Q: What does evGW0@r2SCAN give for KGeSb [P3m1]?
A: The calculated electronic band gap is 0.67 eV.